First-principles data

pristine W(110), surface W atom (bonded to 10 W, and to Cl of the adsorbate; level with the adsorbate-free surface's top heavy atom; one of 7 alike) beside reacted SiCl4 (split into ClSi (on W) and 3 × Cl (on W)), adsorbed at a surface density of 0.88 × 10¹⁴ per cm² by RPBE ΔSCF on r2SCAN+rVV10 geometries (remark: its lab check passed, but had no case like this; other products may be lower) → core-level W 4f7/2 binding energy (from the Fermi level, calibrated to one measured line) 31.26 eV, core-level W 4f7/2 binding-energy shift (relative to the substrate's own line) -0.14 eV